At the DFT-PBEsol level, the V$_\text{Ge}^{0}$ defect in TaCuGe in #62 (24-atom supercell, referenced to the pure elements) shows a formation energy of 2.2 eV.